Simulation summary

According to r2SCAN, a Ga atom (bonded to 4 O; 3.13 Å from the defect) at an O vacancy holding one H (charge -1; as H on metal; the missing O was bonded to 2 In, 1 Ga and 1 Zn; nearest metals Zn at 1.6 Å, Ga at 2.2 Å, In at 2.4 Å, Ga at 3.1 Å and In at 3.3 Å) in amorphous-phase InGaZnO$_4$ (remark: such values missed their lab check; a learned potential made the glass; metals trap two of the electrons, and in HSE06 such forms are almost never as stable as charge +1) has a C_Q (e²qQ/h) of ⁷¹Ga of 18.7 MHz and a quadrupole asymmetry parameter η of 0.29.